DFT results

## amorphous In0.46Zn0.35Sn0.19O1.42
r²SCAN+rVV10 results
remark: a learned potential made the glass
specific mass: 6.46 g/cc